Calculated properties

Fe-Co-Pd compound Fe₅Co₄Pd in No. 123, +1% (001) biaxial strain; PET-OMat-S (machine-learned potential); volume: 12 A^3/atom
Ge5Si11 in Pm, +2% biaxial strain in the (010) plane, other dimensions held; PBEsol (remark: doubtful: the gap is so narrow that the bands may be crossed or inverted); theoretical bandgap: 0.1 eV